DFT results

amorphous InGaZnO4 of low density (5.53 g/cm³), O atom (bonded to 2 In and 1 Ga; 2.61 Å from the defect) at interstitial H (charge -1; as H on metal; nearest metals Zn at 1.8 Å, In at 1.9 Å, Zn at 2.5 Å, Ga at 2.8 Å and In at 3.1 Å) | r²SCAN (remark: not checked against measurements; a learned potential made the glass; usually not the lowest form at this charge; without the cell's charged background, about 0.2 eV higher per unit of positive charge; with the core hole its sign may differ) | initial-state ΔBE(O 1s) vs. the O mean in the defect-free film -0.40 eV | initial-state O 1s core-level binding energy shift relative to the same atom in the defect-free structure -0.35 eV
a free-standing (101) film of 6 cation layers cut from tetragonal (P42/nmc) HfO2, indexed on a 3.6 × 3.6 × 5.2 Å cell, bare, doped with 1 Be for Hf and 1 O vacancy per 45 Å² cell, dopants in the second cation layer | LDA on r2SCAN+rVV10 geometries (remark: not checked against measurements; the doped film is only metastable) | solution energy (taking up wurtzite BeO and giving off monoclinic HfO2) 1.476 eV per Be | dopant-induced shift in the vacuum-level step ΔE_vac (dopant side minus far side) -0.79 eV
c-In2O3, Cr_In, on In bonded to 6 O at 2.18 Å on average, magnetization 2 μB per cell at charge +1 and 3 μB per cell at charge 0, not the lowest-energy form at charge +1 | r²SCAN (remark: such barriers missed their lab check, and real ones can be far lower) | classical e⁻ capture barrier (CCD curve crossing, q_initial = +1) 0.01 eV
bare monoclinic HfO2(-111), Si atom (bonded to 3 C and Cl) of intact adsorbed SiMe3Cl, coverage 0.76 per nm² | r2SCAN on r2SCAN+rVV10 geometries (remark: at best metastable, as a reacted form is lower) | Bader atomic charge q(Si) in the electronic ground state 2.79 e | Bader atomic charge q(Si) in the core-hole final state, hole charge counted 1.87 e | change in adsorbate Bader electron population from the ground state to the core-hole state (overestimates electron transfer) 0.12
CoAl (Pm-3m), C trapped at a vacancy of Al, C next to 4 Co and 1 Al | r²SCAN (remark: run without spin, though r2SCAN would give the crystal moments) | net Bader charge of carbon -1.01 e | C Bader volume 9.8 Å3
clean copper (111) surface, ordered monolayer of C6H6O (R-OH → RO* + ½ H2, R = phenyl), 2-molecule cell, 4.55 molecules/nm² | optB88-vdW on rev-vdW-DF2 geometries (remark: not checked against measurements; noisy by about 0.05 eV) | work function Φ of the uncoated substrate 5.08 eV
F-terminated Si(100)-(2×1) (one F per dimer atom), O atom (in OH; bonded to H, and to Si of the surface; donating an H bond to O) of reacted H2O2 (split into 2 × OH (on Si)), adsorbed at an areal density of 0.85/nm² | HSE06 ΔSCF on r2SCAN+rVV10 geometries (remark: not checked against measurements; other products may be lower) | ΔBE(O 1s) vs. O bonded to H and O in H2O2(g) -3.05 eV
gaseous ScCl2(OEt), name: dichloro(ethoxo)scandium | ωB97X-D3(BJ) | zero-point vibrational energy (ZPVE) 1.990 eV
Ge-alloyed polar Pca2₁ ZrO2 with Ge on 6.25% of cation sites, biaxially strained (-2%) (111) film, one Zr30Ge2O64 special quasi-random supercell, monodomain state, direction 1 the long axis and direction 3 the polar axis, with P measured from fluorite | r²SCAN (remark: not checked against measurements) | elastic constant C11 332 GPa | elastic constant C22 381 GPa | elastic constant C33 388 GPa | elastic constant C23 134 GPa | elastic constant C13 112 GPa | elastic constant C12 139 GPa
otherwise clean Si(001)-2×1, reaction F* + H* → HF(g) (recombinative desorption) at the two atoms of one dimer (Si-F and Ge-H), lateral cell size 2.36 nm² | transition-state theory on HSE06-D3(BJ)//r2SCAN+rVV10 (remark: r2SCAN+rVV10 missed its lab check on barriers; the products lie above the transition state) | decimal log of the per-second rate constant for surmounting the reaction barrier at 400 °C -4.3 | decimal log of the per-second rate constant for surmounting the reaction barrier at 600 °C -0.3 | decimal log of the per-second rate constant for surmounting the reaction barrier at 800 °C 2.2 | decimal log of the per-second rate constant for surmounting the reaction barrier at 1000 °C 4.0
Cl substituting for Mo at the coincidence interface of tetragonal MoSi2(110) with Ta-terminated WC-type TaN(0001), one solute atom per 0.71 nm², matched at 4:9 surface cells, rotated by 0.1°, TaN strained by 2.8% and 2.5% | r²SCAN (remark: not checked against measurements; an idealized interface, with no sites tried inside the TaN; the host has moments that may be an artifact; the conductor would break within itself first) | free-surface segregation energy from a substitutional site in bulk MoSi2 (negative if bound), solute on the MoSi2 fracture surface -6.86 eV
amorphous Ga2O3, Ga atom (neighbours O at 1.92, 1.93, 1.94, 1.96 and 2.01 Å; nearest metal Ga at 2.92 Å; 5.17 Å from the defect) at an O vacancy (charge +1; the missing O was bonded to 3 Ga; nearest metals Ga at 1.9 Å, Ga at 2.4 Å, Ga at 3.0 Å, Ga at 3.2 Å and Ga at 3.7 Å) | r²SCAN (remark: not checked against measurements; a learned potential made the glass; this method's Ga and In couplings were 30 to 70% too small in two measured radicals; the isotropic part lacks core polarization; this form is never the stable one in HSE06) | isotropic hyperfine parameter for ⁶⁹Ga 88.2 MHz | smallest-magnitude principal value of the ⁶⁹Ga hyperfine tensor 85.4 MHz | ⁶⁹Ga HFC tensor principal value of intermediate magnitude 86.0 MHz | ⁶⁹Ga hyperfine tensor eigenvalue of greatest magnitude 93.4 MHz
dissociation of Ta(CH3)2(NH2)Cl2* into Ta(CH3)2(NH)Cl2* and H* on N-terminated ε-TaN(10-11) | r2SCAN+rVV10//rev-vdW-DF2 (remark: the same calculation in rev-vdW-DF2 missed its lab check; a reactant or product has no intact minimum) | Ea from the adsorbed reactant 1.24 eV
the gas-phase ion-pair formation e⁻ + SiCl2(NEtMe) → SiCl(NEtMe)⁺ + Cl⁻ + e⁻ | CCSD(T)//ωB97X-D3(BJ) (remark: not checked against measurements) | thermochemical threshold Eth(0 K) 7.56 eV
Rh(CO)2 + Cl⁺ + 2e⁻ channel in the electron ionization of gas-phase RhCl(CO)2 | PBE0-D3(BJ)//ωB97X-D3(BJ) (remark: not checked against measurements) | thermochemical threshold Eth(0 K) 16.65 eV
amorphous SiO2 with 4.1×10¹⁴ OH/cm², (cyclopentadienyl)trimethoxohafnium adsorbed on a full inhibitor layer of acetic acid (bound by AcOH + OH* → C2H3O2* + H2O; 3.4 per nm²), slab cell with a surface area of 1.45 nm² | r2SCAN+rVV10 (remark: not checked against measurements; one patch of a glass that a learned potential made; the slab has a lower form) | molecular ΔE_ads (negative for binding) -0.86 eV
product-side complex on the gas-phase ligand-exchange pathway from MoCl5 + AlI3 to MoCl4I + AlClI2, multiplicity: doublet | PBE0-D3(BJ)//ωB97X-D3(BJ) (remark: not checked against measurements) | ΔH(298 K) relative to separated reactants -119.7 kJ mol⁻¹
Al_2 on TiN(111):NH, with NH in all sites of the next N layer, adsorption only, no surface reaction | RPBE (remark: the same calculation in r2SCAN+rVV10 missed its lab check; an idealized termination) | energy of the heaped or upright form less the flat-lying form 0.99 eV
greenockite (CdS), Na_i, under the most favourable growth conditions for the dopant, Δμ_Na = -1.24 eV relative to the elemental phase | r2SCAN+rVV10 with HSE06 band edges (remark: a lower state may be missing; not checked against measurements) | formation energy at the VBM for charge state +1 -1.30 eV | formation energy (EF = Eg/2) -0.18 eV
single Pd adatom on a (1×1) Pd monolayer on Ru(0001) | transition-state theory on r2SCAN+rVV10 (remark: not checked against measurements; the added element's arrangement is assumed; only a scale, as the barrier is under 3 kT) | surface-diffusion hop rate per path, lowest-barrier direction, 100 °C 1e+11 s⁻¹ | surface-diffusion hop rate per path, lowest-barrier direction, 250 °C 2.2e+11 s⁻¹ | surface-diffusion hop rate per path, lowest-barrier direction, 400 °C 3.4e+11 s⁻¹
SiClF2(ads) → SiF2(ads) + Cl(ads) on C54-TiSi2(131) (Si/Ti termination, a < b < c) | RPBE//rev-vdW-DF2 (remark: not checked against measurements) | reaction energy at infinite separation of the adsorbed species -0.60 eV
Nb-doped Mo(110) (one substitutional Nb in the topmost layer) | BEEF-vdW on rescaled rev-vdW-DF2 geometries (remark: the same calculation in rev-vdW-DF2 missed its lab check on pure metals) | substitution energy of Nb for Mo relative to bulk Nb and bulk Mo -0.50 eV | impurity segregation energy, E(this site) − E(same site type 4.4 Å deep) -0.11 eV
Ir(CH3)(CO)3* dissociation into Ir(CO)3* and CH3* on the Al/Ir-terminated IrAl(110) surface | rev-vdW-DF2 (remark: this method missed its lab check) | Ea from the adsorbed reactant 1.02 eV
amorphous indium-zinc oxide (1:3 In:Zn), O atom (neighbours Zn at 1.89 Å (which has 4 O), Zn at 1.98 Å (5 O), In at 2.13 Å (6 O), In at 2.22 Å (4 O); 3.19 Å from the defect) at an O vacancy (charge 0; the missing O was bonded to 2 In and 2 Zn; nearest metals Zn at 1.5 Å, In at 1.9 Å, In at 2.4 Å, Zn at 2.6 Å and Zn at 3.0 Å) | r2SCAN with half a core hole (remark: such values missed their lab check; a learned potential made the glass; it may ionize in a larger cell; includes a lasting rearrangement of the glass) | shift in the O K-edge absorption threshold with respect to the same atom without the defect -0.43 eV | O K-edge NEXAFS centroid shift referenced to the same atom without the defect 0.00 eV